1. Cd3 S1 Te2(11-20) slab (P3m1): r2SCAN ionization energy 5.64 eV
2. Ba2 F10 Zn3(10-1) slab (C2/m): r²SCAN+rVV10 ionization energy 7.18 eV
3. Ag1 In1 Se3 Zn1(010) slab (Cm): r2SCAN ionization energy 5.74 eV
4. K2AuP (Cmcm), (100) surface: r2SCAN ionization energy 1.60 eV
5. Ba2InSbSe5 (Cmc21), (010) surface: r2SCAN ionization energy 5.53 eV
6. CuAu-type CuInS2(001) slab: r2SCAN ionization energy 5.06 eV; vs experiment: CuInS2 (I-42d): ionisation energy = 5.05 eV
7. O6 Ru1 Y2(10-2) slab (P21/c): r2SCAN ionization energy 6.23 eV
8. Ni1 O2 Zn1(10-14) slab (R-3m): r²SCAN+U ionization energy 5.06 eV
9. Nd1 S2(100) slab (P21/c): r²SCAN+rVV10 (remark: 4f levels left out) ionization energy 5.78 eV
10. Ba1 Ge1 Se4 Zn1(110) slab (Ama2): r2SCAN ionization energy 5.80 eV
11. Gd3ZnAlS7 (P63), (10-10) surface: r2SCAN ionization energy 5.96 eV
12. Cs2 O4 Te1(001) slab (Pnma): r2SCAN ionization energy 5.80 eV
13. γ-Zn3(PO4)2(011) slab (P21/c): r2SCAN ionization energy 7.55 eV
14. Ag1 Ga1 Te3 Zn1(110) slab (I-42d): r²SCAN+rVV10 ionization energy 5.37 eV
15. Ba3 O6 Se1(111) slab (C2/m): r2SCAN ionization energy 5.27 eV
16. Be1 Cs1 F3(001) slab (Pnma): r²SCAN+rVV10 ionization energy 7.70 eV
17. Ga1 P1 S1 Zn1(11-20) slab (R3m): r2SCAN ionization energy 5.88 eV
18. ordered Ba0.5Ca0.5Te2(112) slab (P4/nbm): r2SCAN ionization energy 4.16 eV
19. Nb1 O4 Tl1(010) slab (C2/c): r2SCAN ionization energy 7.87 eV
20. γ-MgH2 (Pbcn), (010) surface: r²SCAN+rVV10 ionization energy 6.31 eV
21. Cu1 Lu1 Se3 Sr1(130) slab (Cmcm): r2SCAN ionization energy 4.29 eV
22. ZnGeTeO6 (P312), (0001) surface: r2SCAN ionization energy 7.90 eV
23. O3 Pa1 Tl1(100) slab (Pm-3m): r2SCAN ionization energy 5.52 eV
24. Ba1 Hf1 N2(001) slab (P4/nmm): r²SCAN+rVV10 ionization energy 2.16 eV
25. Ca3 Ga2 Ge4 O14(100) slab (C2): r2SCAN ionization energy 6.88 eV
26. K4 O4 Th1(011) slab (P-1): r2SCAN ionization energy 2.36 eV
27. Gd3 O6 Y1(111) slab (Ia-3): r2SCAN ionization energy 5.43 eV
28. Hg2CdTe2Se (Imm2), (010) surface: r2SCAN ionization energy 5.33 eV
29. ordered Ta0.5Nb0.5O2(110) slab (I41md): r2SCAN ionization energy 4.46 eV
30. In1 Mo1 O3(011) slab (P-1): r2SCAN ionization energy 4.69 eV
31. O8 Pb2 Te3(100) slab (Cmcm): r2SCAN ionization energy 5.73 eV
32. Hg2 Mg1 Se3(010) slab (Imm2): r²SCAN+rVV10 ionization energy 6.04 eV